DFT results

* BaSiN2 (Cmce), neutral N vacancy: r2SCAN change in total supercell magnetisation on introducing a vacancy 1 μB
* Os5ZnSi4 (P4/mmm): r2SCAN mean atomic volume 12.9 Å^3/atom